formula  symmetry  system  method  remark  result
Sn3Si5C2Ge6  P1  neutral Si vacancy (site 1 of 5), 32-atom cell, from the pure elements  DFT (PBEsol)  -  defect formation energy 0.75 eV
AuAg4Sn  Amm2  -  DFT (PBEsol)  -  density of states within about 0.2 eV of the Fermi energy 0.255 states/eV per atom
CeAl2Ge2  P-3m1  (10-11) surface, 9.7 Å film  DFT-LDA  doubtful: it includes the strain energy of another functional's geometry  E_surf 0.87 J m-2
In₂AgNi₂  -  (0001)-cut slab, film thickness ~10 Å, plane indexed on the ordered lattice, Bi replacing the outermost In atoms  HSE06 hybrid DFT  -  theoretical band gap Eg 0.00 eV
Pd₇Sr₃Si₂  #12  neutral Pd monovacancy (V_Pd) (6-fold site), 36-atom host supercell  r2SCAN meta-GGA  -  density of states within about 0.4 eV of the Fermi energy 0.408 states/eV per atom
L12 Pt3Sn  Pm-3m  Y substituting for Sn, 1 in 8  r2SCAN meta-GGA  -  substitution energy E_sub -2.59 eV
RuIr3  Pm-3m  -  HSE06 hybrid DFT  -  density of states within about 0.4 eV of the Fermi energy 0.671 states/eV per atom
ZnPt₄La  #65  Mg incorporated on the Zn sublattice (Mg_Zn), 1/6 substitution  r2SCAN meta-GGA  -  substitution energy E_sub -0.29 eV